Calculated properties

[HSE06@PBE] sphalerite (zinc sulfide): calculated smallest direct gap = 3.412 eV; vs measured: band gap 3.6 eV (sphalerite, at Γ)
[DFT (LDA)] MoSeTe (P-3m1, no. 164), atomically thin sheet, 3 layers thick: calculated smallest direct gap = 1.290 eV
[HSE03] HgZnSeTe (P3m1), (11-20) surface, 8.6 Å film: calculated smallest direct gap = 1.699 eV
[PW91] SnGe2SeTe2 (P3m1), (11-20) surface, 8.4 Å film: calculated smallest direct gap = 0.868 eV